DFT results

(001)-oriented polar orthorhombic Hf$_{0.5}$Zr$_{0.5}$O$_2$ (space group Pca2_1) between short-circuited oxygen-terminated RuO$_2$(100) electrodes, 8 cation planes thick, ordered alloy, rutile RuO2 strained to fit the film, abrupt single-domain model, polarization counted from cubic fluorite, with 1/2 H added for each outermost cation at its top interface, polarized away from the top interface, at the interface that the polarization points away from by r2SCAN+rVV10 (remark: not checked against measurements; the film reconstructed here) => areal density of O-H bonds 3.8 per nm², shortest length of O-H bonds 0.99 Å, mean length of O-H bonds 0.99 Å